Computed values

DD-r²SCAN run on cubic yttrium sesquioxide, scandium atom occupying an yttrium lattice site (Sc_Y), energetically preferred configuration in each charge state (remark: not checked against measurements) finished: relaxation volume (charge 0) = -7.9 Å³, slope of the formation energy with tensile biaxial strain in the (001) plane (charge 0) = 77 meV/%, slope of the formation energy with tensile strain under uniaxial stress along [110] (charge 0, minimum over orientations) = 23 meV/%, slope of the formation energy with tensile strain under uniaxial stress along [110] (charge 0, maximum over orientations) = 40 meV/%
HSE06 run on m-zirconium(IV) oxide, pair made of an yttrium atom occupying a zirconium lattice site and a carbon atom occupying an oxygen lattice site (Y_Zr–C_O), energetically preferred configuration in each charge state (remark: not checked against measurements) finished: relaxation volume (charge 0) = 8.9 Å³